Computed values

Task: estimate the HISS result for N_O-N_O in m-HfO2 (O sites with 3 Hf ligands, mean bond length 2.08 Å, and 3 Hf ligands, mean bond length 2.08 Å, net spin moment 2 μB when the charge is +2 and 1 μB when it is +1) (remark: the spin is unsure; the host also self-traps holes; such barriers missed their lab check, and real ones can be far lower).
Answer: classical barrier for hole capture at charge state +1 (configuration-coordinate diagram) 0.53 eV and nonradiative hole capture barrier in the Marcus approximation, charge state +1 before capture 0.54 eV

Task: estimate the r2SCAN result for F on O's site next to interstitial H in α-Al2O3 (space group R-3c) (net spin 1 μB at charge +1 and 0 μB at charge 0) (remark: one charge is never the lowest (negative U); one vibration describes it poorly; such barriers missed their lab check, and real ones can be far lower).
Answer: E_b,n (classical, CC diagram, q = +1 before capture) 0.47 eV, non-radiative electron-capture barrier by Marcus theory, starting from charge state +1 0.12 eV and nonradiative hole capture barrier in the Marcus approximation, charge state 0 before capture 0.02 eV

Task: estimate the HSE06 result for S_O in monoclinic Ga2O3 (3-fold Ga-coordinated O site, mean distance 1.91 Å, total magnetic moment 0 μB for q = +4 and 1 μB for q = +3, metastable configuration for q = +4) (remark: it has rearranged away from the named sites; the same atoms are lower as another defect; a lower electronic state was found; one charge is never the lowest (negative U); one vibration describes it poorly; the host also self-traps holes; such barriers missed their lab check, and real ones can be far lower).
Answer: classical barrier for hole capture at charge state +3 (configuration-coordinate diagram) 0.36 eV

Q: What does HISS give for Ru_Cd in zinc blende CdTe (space group F-43m, cubic) (total spin moment of 4 μB in the 0 charge state and 3 μB in the -1 charge state) (remark: such barriers missed their lab check, and real ones can be far lower)?
A: The E_b,n (classical, CC diagram, q = 0 before capture) is 0.26 eV, the non-radiative electron-capture barrier by Marcus theory, starting from charge state 0 is 0.27 eV and the nonradiative hole capture barrier in the Marcus approximation, charge state -1 before capture is 2.47 eV.

Task: estimate the DD-r2SCAN result for interstitial N in monoclinic ZrO2 (space group P21/c) (net spin 0 μB at charge -1 and 1 μB at charge -2) (remark: a lower electronic state was found; one charge is never the lowest (negative U); one vibration describes it poorly; the carrier changes its orbital on the way; the host also self-traps holes; such barriers missed their lab check, and real ones can be far lower).
Answer: classical barrier for hole capture at charge state -2 (configuration-coordinate diagram) 0.99 eV

Task: estimate the HSE06 result for Ir on Si's site in diamond cubic Si (space group Fd-3m) (net spin 1 μB at charge 0 and 0 μB at charge -1) (remark: from an extrapolated curve; such barriers missed their lab check, and real ones can be far lower).
Answer: E_b,n (classical, CC diagram, q = 0 before capture) 0.00 eV

Task: estimate the HSE06 result for V_O-N_O in bixbyite In2O3 (spin state with total moment 1 μB for defect charge +2 and 0 μB for defect charge +1, metastable form of the defect at charge +2) (remark: one charge is never the lowest (negative U); the host also self-traps holes; such barriers missed their lab check, and real ones can be far lower).
Answer: classical barrier for hole capture at charge state +1 (configuration-coordinate diagram) 0.00 eV and nonradiative hole capture barrier in the Marcus approximation, charge state +1 before capture 0.00 eV

Task: estimate the HISS result for V_Ga-Ca_Ga in hexagonal GaN (spin state with total moment 1 μB for defect charge -1 and 2 μB for defect charge -2, metastable form of the defect at charge -2) (remark: one charge is never the lowest (negative U); the pair isn't bound at some charges; from an extrapolated curve; such barriers missed their lab check, and real ones can be far lower).
Answer: classical barrier for hole capture at charge state -2 (configuration-coordinate diagram) 1.85 eV

Task: estimate the r2SCAN result for H_i-V_N in beta-Si3N4 (3-fold Si-coordinated N site, mean distance 1.74 Å, total magnetic moment 0 μB for q = 0 and 1 μB for q = -1, metastable configuration for q = 0) (remark: one charge is never the lowest (negative U); from an extrapolated curve; such barriers missed their lab check, and real ones can be far lower).
Answer: E_b,n (classical, CC diagram, q = 0 before capture) 0.06 eV

Task: estimate the HSE06 result for V_W in 2H-WSe2 (space group P63/mmc, hexagonal) (spin state with total moment 2 μB for defect charge 0 and 3 μB for defect charge -1, metastable form of the defect at charge 0) (remark: the spin is unsure; the carrier changes its orbital on the way; from an extrapolated curve; such barriers missed their lab check, and real ones can be far lower).
Answer: classical barrier for hole capture at charge state -1 (configuration-coordinate diagram) 0.59 eV

Task: estimate the HSE06 result for H_i-Ca_Al in w-AlN (total spin moment of 1 μB in the -1 charge state and 0 μB in the -2 charge state) (remark: one charge is never the lowest (negative U); the pair isn't bound at some charges; such barriers missed their lab check, and real ones can be far lower).
Answer: E_b,n (classical, CC diagram, q = -1 before capture) 0.34 eV, non-radiative electron-capture barrier by Marcus theory, starting from charge state -1 0.47 eV and nonradiative hole capture barrier in the Marcus approximation, charge state -2 before capture 0.49 eV

Task: estimate the HISS result for vanadium incorporated on the tin sublattice in rutile SnO2 (space group P42/mnm, tetragonal) (total spin moment of 1 μB in the +2 charge state and 0 μB in the +1 charge state) (remark: such barriers missed their lab check, and real ones can be far lower).
Answer: E_b,n (classical, CC diagram, q = +2 before capture) 0.84 eV, non-radiative electron-capture barrier by Marcus theory, starting from charge state +2 0.50 eV, classical barrier for hole capture at charge state +1 (configuration-coordinate diagram) 0.09 eV and nonradiative hole capture barrier in the Marcus approximation, charge state +1 before capture 0.07 eV

Q: What does DD-r2SCAN give for H_i in bromellite (BeO) (spin state with total moment 0 μB for defect charge +1 and 1 μB for defect charge 0, metastable form of the defect at charge 0) (remark: one charge is never the lowest (negative U); the carrier changes its orbital on the way; from an extrapolated curve; such barriers missed their lab check, and real ones can be far lower)?
A: The E_b,n (classical, CC diagram, q = +1 before capture) is 0.01 eV.

Q: What does HSE06 give for P_C-As_Si in 4H-SiC (on the hexagonal site of C and the quasi-cubic site of Si, magnetic moment 0 μB at charge +2 and 1 μB at charge +1, metastable configuration at charge +2) (remark: the same atoms are lower as another defect; one charge is never the lowest (negative U); the pair isn't bound at some charges; such barriers missed their lab check, and real ones can be far lower)?
A: The classical barrier for hole capture at charge state +1 (configuration-coordinate diagram) is 1.43 eV.

Task: estimate the DD-r2SCAN result for Al on Ga's site next to interstitial O in InGaZnO4 (space group P2/m) (with its cations ordered, net spin 0 μB at charge +2 and 1 μB at charge +1) (remark: one vibration describes it poorly; the carrier changes its orbital on the way; such barriers missed their lab check, and real ones can be far lower).
Answer: E_b,n (classical, CC diagram, q = +2 before capture) 0.26 eV and classical barrier for hole capture at charge state +1 (configuration-coordinate diagram) 1.05 eV

Q: What does DD-r2SCAN give for H_i in zinc blende GaP (spin state with total moment 0 μB for defect charge +1 and 1 μB for defect charge 0, metastable form of the defect at charge 0) (remark: one charge is never the lowest (negative U); such barriers missed their lab check, and real ones can be far lower)?
A: The classical barrier for hole capture at charge state 0 (configuration-coordinate diagram) is 1.30 eV and the nonradiative hole capture barrier in the Marcus approximation, charge state 0 before capture is 1.74 eV.

Task: estimate the HISS result for Zr on Si's site next to a vacancy of Si in α-quartz SiO2 (space group P3221) (net spin 0 μB at charge -2 and 1 μB at charge -3, in a metastable form at charge -2) (remark: it has rearranged away from the named sites; the same atoms are lower as another defect; a lower electronic state was found; one charge is never the lowest (negative U); an unsure charge correction; one vibration describes it poorly; such barriers missed their lab check, and real ones can be far lower).
Answer: E_b,n (classical, CC diagram, q = -2 before capture) 0.13 eV and non-radiative electron-capture barrier by Marcus theory, starting from charge state -2 0.04 eV

Task: estimate the DD-r2SCAN result for C_La in hexagonal La2O3 (spin state with total moment 3 μB for defect charge +4 and 2 μB for defect charge +3, metastable form of the defect at charge +3) (remark: it has rearranged away from the named sites; the same atoms are lower as another defect; the spin is unsure; the host also self-traps holes; from an extrapolated curve; such barriers missed their lab check, and real ones can be far lower).
Answer: classical barrier for hole capture at charge state +3 (configuration-coordinate diagram) 0.01 eV and nonradiative hole capture barrier in the Marcus approximation, charge state +3 before capture 0.02 eV

Task: estimate the HSE06 result for N_O in anatase TiO2 (total spin moment of 1 μB in the 0 charge state and 0 μB in the -1 charge state) (remark: one charge is never the lowest (negative U); such barriers missed their lab check, and real ones can be far lower).
Answer: E_b,n (classical, CC diagram, q = 0 before capture) 0.14 eV and non-radiative electron-capture barrier by Marcus theory, starting from charge state 0 0.14 eV

Q: What does r2SCAN give for Mn_B in c-BN (total spin moment of 2 μB in the +2 charge state and 1 μB in the +1 charge state) (remark: such barriers missed their lab check, and real ones can be far lower)?
A: The classical barrier for hole capture at charge state +1 (configuration-coordinate diagram) is 0.01 eV and the nonradiative hole capture barrier in the Marcus approximation, charge state +1 before capture is 0.01 eV.

Task: estimate the r2SCAN result for V_O-Si_Hf in HfZrO4 (hafnium zirconium oxide) (space group Pc, monoclinic) (O site, 2 Hf + 2 Zr neighbours at a mean 2.19 Å, net moment 1 μB at charge +1 and 0 μB at charge 0, metastable form at charge 0) (remark: one charge is never the lowest (negative U); the host also self-traps holes; such barriers missed their lab check, and real ones can be far lower).
Answer: classical barrier for hole capture at charge state 0 (configuration-coordinate diagram) 2.11 eV and nonradiative hole capture barrier in the Marcus approximation, charge state 0 before capture 2.26 eV